Q: What does MACE-MPA-0 (machine-learned potential) give for a neutral Al vacancy (site 1 of 4) in TiTaAl4 (Imma) (24-atom cell, from the pure elements)?
A: The formation enthalpy is 2.13 eV.

Task: estimate the rev-vdW-DF2 result for monoclinic Pt2SSe2Te (Pm).
Answer: near-Fermi-level density of states (DOS, window half-width ≈ 0.4 eV) 0.286 states/eV per atom